Hf3TaS2Te5Se (Pm, no. 6) / HSE06+D3(BJ) / cell volume per atom 25 Å³ per atom
Cs2InCrCl6 (Fm-3m) / DFT-HSE06 (remark: not the ground state) / cell volume per atom 31 Å³ per atom